Calculated properties

Calculations on hexagonal rubidium carbide RbC₈ (No. 191) ((0001)-plane biaxial strain: +3%) with PBE yield a D(E) averaged from about 0.2 eV below to about 0.2 eV above E_F of 0.242 states/eV per atom, a strain energy per atom of 44.40 meV/atom and an avg. in-plane stress (+ = tension) of 16.69 GPa.